We ran rSCAN on Al₃P₂As (space group P3m1) and found that its harmonic average of the effective mass of holes over crystal directions is 0.332 m_e.
When NaLi₃H₄ (space group Pmmm) (ε_biax = -0.75% in the (100) plane) is calculated with PBE, the harmonic average of the effective mass of holes over crystal directions is 0.668 m_e, the E_strain is 0.434 meV per atom and the avg. in-plane stress (+ = tension) is -0.671 GPa.
When B1 RbBr (ε_biax = -1% in the (001) plane) is calculated with PBE+D3(BJ), the harmonic average of the effective mass of holes over crystal directions is 1.359 m_e, the E_strain is 1.095 meV per atom and the avg. in-plane stress (+ = tension) is -0.433 GPa.
When wurtzite-derived ZnSiN₂ (ε_biax = +1% in the (001) plane) is calculated with TPSS, the harmonic average of the effective mass of holes over crystal directions is 1.104 m_e.
When Ga3PAs2 (space group Cm) (+1.2% uniaxial strain along [001]) is calculated with PBE, the harmonic average of the effective mass of holes over crystal directions is 0.104 m_e, the E_strain is 0.897 meV per atom and the axial stress under uniaxial loading (tensile positive) is 1.148 GPa.
We ran PBE on a free-standing 2D crystal of In₃GaSe₃S (isotropic in-plane strain of -0.75%) (remark: doubtful) and found that its harmonic average of the effective mass of holes over crystal directions is 0.323 m_e.
When HfNiSi (space group F4̄3m) is calculated with PBEsol, the harmonic average of the effective mass of holes over crystal directions is 0.707 m_e, the VRH shear modulus G is 95.03 GPa, the Hill-averaged Young's modulus is 239.9 GPa, the stiffness matrix element C11 is 295.6 GPa and the stiffness matrix element C12 is 104.4 GPa.
We ran PBE on Ba₂AlTaO₆ (space group Fm3̄m) (remark: doubtful) and found that its harmonic average of the effective mass of holes over crystal directions is 1.273 m_e.
We ran GLLB-SC on Li₂BiNbO₆ (space group R3) (+1% [0001] uniaxial strain) (remark: doubtful) and found that its harmonic average of the effective mass of holes over crystal directions is 2.845 m_e.
We ran rSCAN on AuBS₂ (space group I4̄2d) and found that its harmonic average of the effective mass of holes over crystal directions is 0.677 m_e.
When Zr₃Si₃N₈ (space group R3) is calculated with rev-vdW-DF2, the harmonic average of the effective mass of holes over crystal directions is 1.751 m_e.
When LiBr (space group P6₃/mmc) is calculated with PBE (remark: doubtful), the harmonic average of the effective mass of holes over crystal directions is 1.556 m_e.
We ran r2SCAN on Al₃GaO₆ (space group Cm) and found that its harmonic average of the effective mass of holes over crystal directions is 3.753 m_e.
We ran PBEsol on AlFe₃O₆ (space group R3) and found that its harmonic average of the effective mass of holes over crystal directions is 1.045 m_e and its maximum atom-resolved spin moment is 3.671 μ_B.
We ran LDA on GaCdInO₄ (space group R3m) (at a pressure of 7.5 GPa) and found that its harmonic average of the effective mass of holes over crystal directions is 1.185 m_e.
When B₆N₅P (space group Amm2) is calculated with r2SCAN (remark: doubtful), the harmonic average of the effective mass of holes over crystal directions is 0.396 m_e.